compound  system  method  remark  result
w-aluminum nitride  Ge$_{\mathrm{Al}}$-H$_{\mathrm{i}}$ pair, charge +1, spin 1/2, about Cs symmetry, nucleus: Al with 4 N at 1.87 to 1.92 Å, 4.04 Å from the atom with the most spin, mean of 2 alike  HSE06  this charge is never the stable one; the isotropic part lacks core polarization  isotropic ²⁷Al hyperfine coupling a 16.6 MHz; axial ²⁷Al hyperfine coupling b (A∥ = a + 2b) 1.91 MHz
Zr-doped InGaZnO$_{4}$ (R3m, 4% of In sites, 4.9×10²⁰ cm⁻³)  host crystal with unmixed Ga and Zn layers at its undoped r2SCAN lattice constants, regularly spaced neutral dopants, without spin-orbit effects  LAK on r2SCAN geometries  not checked against measurements  mean energy of the Zr d level in the conduction band (above the valence band edge) 4.55 eV; bottom of the Zr d level in the conduction band (above the valence band edge) 4.25 eV; top of the Zr d level in the conduction band (above the valence band edge) 5.02 eV; filling of the Zr d level in the conduction band 0.0 %; share on Zr of the Zr d level in the conduction band 55 %